Computed values

According to LDA on r2SCAN geometries, glide on (01-11) with slip vector 1/3[2-1-10] in WC (P-6m2) (remark: not checked against measurements) has a unstable stacking fault energy (relaxed only along the normal) of 3686 mJ/m².
According to LDA on r2SCAN geometries, glide on (10-10) with slip vector 1/3[-12-10] in ZnO (P6_3mc) (slip plane between atomic planes 1.87 Å apart, n = 10×10²⁰ cm⁻³) (remark: not checked against measurements) has a unstable stacking fault energy (relaxed only along the normal) of 1130 mJ/m².
According to r2SCAN meta-GGA, slip on (110) with slip vector [001] in IrAl (Pm-3m) (2% biaxial compressive strain in the plane) (remark: not checked against measurements; the true top may lie between two points) has a unstable stacking fault energy (also relaxed sideways) of 778 mJ/m² and a fraction of the slip at the energy's maximum (also relaxed sideways) of 0.27.
According to PBEsol on r2SCAN geometries, glide on (111) with slip vector 1/2[1-10] in Cu3Au (Pm-3m) (cut at d = 2.12 Å, in-plane biaxial strain ε_∥ = +2% (tension positive)) (remark: not checked against measurements) has a unstable stacking fault energy (also relaxed sideways) of 332 mJ/m².
At the PBEsol on r2SCAN geometries level, slip on (001) with slip vector [100] in TiSi2 (Cmcm) (interplanar spacing 1.78 Å at the slip plane, lattice parameters a < c < b) (remark: not checked against measurements) shows a unstable stacking fault energy (relaxed only along the normal) of 1984 mJ/m².
According to RPBE on r2SCAN geometries, glide on (111) with slip vector 1/2[1-10] in TiAl (P4/mmm) (remark: not checked against measurements) has a unstable stacking fault energy (relaxed only along the normal) of 843 mJ/m².
According to HSE06 on r2SCAN geometries, slip on (010) with slip vector [001] in TiO2 (P4_2/mnm) (d = 0.90 Å between the atomic planes on either side of the cut) (remark: not checked against measurements; the crystal is soft or unstable, so it depends on the cell's height) has a unstable stacking fault energy (relaxed only along the normal) of 1841 mJ/m².
At the HSE06 on r2SCAN geometries level, glide on (10-10) with slip vector 1/3[-12-10] in Si (P6_3/mmc) (slip plane in the smaller of the interplanar spacings, 1.11 Å) (remark: not checked against measurements) shows a unstable stacking fault energy (also relaxed sideways) of 2156 mJ/m².